Computed values

We ran r²SCAN+rVV10 on AcIF2 (P-3m1) and found that its n(Ac 6d) per atom summed over filled states is 1.1, its Ac 6d-band center vs. VBM (occupied states) is -4.07 eV, its n(Ac 5f) per atom summed over filled states is 0.4, its Ac 5f-band center vs. VBM (occupied states) is -3.91 eV, its n(I 5p) per atom summed over filled states is 5.2 and its I 5p-band center vs. VBM (occupied states) is -0.98 eV.